First-principles data

[r²SCAN] underdense amorphous InGaZnO4 of density 5.53 g/cm³, In atom (bonded to 5 O; 3.61 Å from the defect) at an O vacancy (charge +2; the missing O was bonded to 1 In and 2 Ga; nearest metals In at 2.1 Å, Ga at 2.6 Å, Ga at 2.6 Å, In at 3.3 Å and Zn at 3.4 Å) (remark: such values missed their lab check, which had only other elements; a learned potential made the glass; the sign means little, as η is near 1): QCC C_Q for In-115 = 164 MHz, EFG asymmetry parameter η = 0.97